Computed values

compound  space group  system  method  electron affinity χ [eV]
SrPdTe  I41md  (110) surface, 9.4 Å film  PBEsol  3.3